DFT results

The (120) face of PtTe4 (P4/m, no. 83) was studied in r²SCAN+rVV10 (remark: perhaps lowered by a distortion), where its E_surf equals 0.33 J/m².